First-principles data

orthorhombic Pmc2₁ MgZnO2 with Hf at 2.6×10²¹ cm⁻³ on 12.5% of Mg sites, ordered alloy, periodic array of neutral dopants, at the undoped r2SCAN lattice, site symmetry m, no spin-orbit coupling by HSE06 on r2SCAN geometries (remark: not checked against measurements; the host is distorted throughout the cell) → mean energy Ed − Ev of the Hf-derived d level within the conduction band 7.58 eV, Hf d-band minimum in the conduction band (relative to EV) 6.39 eV, E_max(Hf d level in CB) − Ev 8.73 eV, Hf d-level filling in the conduction band 0.0 %, percentage hafnium character of the resonant Hf d level in the conduction band 41 %